DFT results

Formula & System & Functional & Remark & Result \\
\hline
Ge(110), with one H on each top Ge atom & etch step (*Ge)(*GeH)2Ge(OH) + H2O(g) → (*Ge)(*GeH)Ge(OH)2 + *GeH2 (H2O breaking the Ge-Ge chain bond), 1.36 nm² cell & HSE06-D3(BJ)//r²SCAN+rVV10 & not checked against measurements & adsorption energy before reaction (negative if bound) -0.34 eV; reaction energy (from the separated reactants to the product) 0.98 eV \\
Cl-terminated Si(100)-(2×1) (one Cl per dimer atom) & etch step (*Si)2(*SiCl)SiCl + FNO(g) → (*Si)(*SiCl)SiClF + *Si(NO) (FNO breaking the Si-Si back bond), computational cell spanning 1.18 nm² in the surface plane & r²SCAN+rVV10 & not checked against measurements & adsorption energy before reaction (negative if bound) -0.21 eV \\
β-Si$_{3}$N$_{4}$(0001) terminated with 6.0 NH$_{2}$ and 6.0 NH groups per nm² & reaction N-Zr(C5H5)(NMe2)2* + N2H4 → N-Zr(C5H5)(NMe2)(NHNH2)* + HNMe2 (co-reactant's ligand exchange; following N-H* + ZrCp(NMe2)3 → N-Zr(C5H5)(NMe2)2* + HNMe2; the grafted Zr is bonded to one NH of the surface), calculated in a cell of 1.50 square nanometers & HSE06-D3(BJ)//r²SCAN+rVV10 with a ωB97M-V cluster correction & not checked against measurements & adsorption energy before reaction (negative if bound) -0.49 eV; reaction energy (from the separated reactants to the separated products) 0.05 eV; reaction energy (from the separated reactants to the adsorbed products, before desorption) -0.11 eV; desorption energy of the gaseous product 0.16 eV \\
(101) surface of α-cristobalite SiO$_{2}$ with 4.9 Q³ silanols per nm² & reaction O-WF5* + Me2NNH2 → O-WF4(NHNMe2)* + HF (co-reactant's ligand exchange; following O-H* + WF6 → O-WF5* + HF; the grafted W is bonded to one O of the surface), calculated in a cell of 1.63 square nanometers & rev-vdW-DF2//r²SCAN+rVV10 & not checked against measurements & adsorption energy before reaction (negative if bound) -1.11 eV; reaction energy (from the separated reactants to the separated products) -0.18 eV; reaction energy (from the separated reactants to the adsorbed products, before desorption) -0.70 eV; desorption energy of the gaseous product 0.53 eV \\
clean InP(001)-2×4 with mixed dimers & reaction As(CH3)3(g) → As(CH3)2* + CH3* (dissociative adsorption; As(CH3)2 goes to the P atom and CH3 to the In atom) at the two atoms of one dimer (bare In and bare P), 2.77 nm² cell & HSE06-D3(BJ)//r²SCAN+rVV10 & not checked against measurements & adsorption energy before reaction (negative if bound) -1.04 eV; reaction energy (from the separated reactants to the product) -1.10 eV \\
diamond(111), with one F on each top C atom & etch step (*C)3CF + F(g) → (*C)2CF2 + *C• (F• breaking the C-C back bond), 0.88 nm² cell & r²SCAN+rVV10 & not checked against measurements & adsorption energy before reaction (negative if bound) -0.10 eV \\
bare ($\bar{1}$11) surface of monoclinic HfO$_{2}$ & ligand transfer O* + COCl2 → O-COCl* + Cl*, which hands Cl to a top Hf atom (originally bonded to 6 O), simulation cell with a 1.31 nm² cross-section parallel to the surface & RPBE//r²SCAN+rVV10 & not checked against measurements & adsorption energy before reaction (negative if bound) 0.19 eV; reaction energy (from the separated reactants to the product) -1.38 eV; reaction energy (from the separated reactants to the product, at the best site found) -1.50 eV \\
ZnF$_{2}$(110) with an extra ZnF$_{2}$ formula unit & ligand transfer F* + Al(CH3)3 → CH3* + AlF(CH3)2, which hands CH3 to the added Zn atom (originally bonded to 5 F), simulation cell with a 1.65 nm² cross-section parallel to the surface & ωB97M-V//r²SCAN+rVV10 & not checked against measurements & adsorption energy before reaction (negative if bound) -2.08 eV \\
OH/H-terminated Si$_{0.5}$Ge$_{0.5}$(100) (OH on Si and H on Ge in each dimer, alternating sides of the row) & etch step (*Ge)2(*GeH)Si(OH) + HF(g) → (*Ge)2SiF(OH) + *GeH2 (HF breaking the Si-Ge dimer bond), site: Si, initial bonds: O 1.66 Å, Ge 2.39 Å, Ge 2.39 Å, Ge 2.46 Å, bond broken: 2.46 Å, cell area: 1.22 nm² & HSE06-D3(BJ)//r²SCAN+rVV10 with a ωB97M-V cluster correction & not checked against measurements; one random arrangement of the alloy & adsorption energy before reaction (negative if bound) -0.61 eV; reaction energy (from the separated reactants to the product) -1.48 eV \\
bare wurtzite ZnO(10-10) & reaction BCl3 → BCl2* + Cl* (dissociative adsorption), calculated in a cell of 1.34 square nanometers & RPBE//r²SCAN+rVV10 & not checked against measurements & adsorption energy before reaction (negative if bound) -1.23 eV; reaction energy (from the separated reactants to the product) -1.74 eV \\
surface-fluorinated bixbyite In$_{2}$O$_{3}$(111) (F coverage: 3.4 atoms/nm²) & ligand transfer F* + GaCl3 → Cl* + GaFCl2, which hands Cl to a top In atom (originally bonded to 3 O and 3 F), simulation cell with a 1.78 nm² cross-section parallel to the surface & ωB97M-V//r²SCAN+rVV10 & not checked against measurements; the reagent may bind far more strongly at the surface's O & adsorption energy before reaction (negative if bound) -2.16 eV \\
4H-SiC(000$\bar{1}$) that is otherwise covered with H & reaction H2O(g) → OH* + H* (dissociative adsorption) at two neighbouring top atoms (bare C and bare C), cell cross-section 0.98 nm² parallel to the surface & RPBE//r²SCAN+rVV10 & not checked against measurements & adsorption energy before reaction (negative if bound) -0.09 eV; reaction energy (from the separated reactants to the product) -2.36 eV \\
hydroxylated β-Ga$_{2}$O$_{3}$(010) with a terminal-OH coverage of 5.8 per nm² and a bridging-OH coverage of 5.8 per nm² & reaction OH* + EtOH → OEt* + H2O (surface group's replacement), cell cross-section 1.37 nm² parallel to the surface & rev-vdW-DF2//r²SCAN+rVV10 & not checked against measurements & adsorption energy before reaction (negative if bound) -0.88 eV; reaction energy (from the separated reactants to the separated products) -0.07 eV; reaction energy (from the separated reactants to the adsorbed products, before desorption) -0.63 eV; desorption energy of the gaseous product 0.56 eV \\
m-ZrO$_{2}$($\bar{1}$11) with a fluorinated surface holding 18.0 F atoms per nm² & etch step HCl(g) → Cl (on 1 Zr) + H (on 1 O), with the surface's Zr-F, Zr-F and Zr-F formed, and F-Zr, Zr-F and Zr-F parted (HCl splitting its H-Cl bond, starting over Zr and O), computational cell spanning 1.33 nm² in the surface plane & HSE06-D3(BJ)//r²SCAN+rVV10 & not checked against measurements; the surface is metastable, as it has a lower form & adsorption energy before reaction (negative if bound) -0.39 eV; reaction energy (from the separated reactants to the product) 0.46 eV \\
hydroxylated anatase TiO$_{2}$(001) with 4.7×10¹⁴ cm⁻² terminal OH groups & reaction O-H* + TiCp2Me2 → O-Ti(C5H5)2Me* + CH4 (first ligand exchange), cell cross-section 1.28 nm² parallel to the surface & RPBE//r²SCAN+rVV10 & not checked against measurements & adsorption energy before reaction (negative if bound) 0.22 eV; reaction energy (from the separated reactants to the separated products) -1.22 eV; reaction energy (from the separated reactants to the adsorbed products, before desorption) -1.11 eV; desorption energy of the gaseous product -0.11 eV \\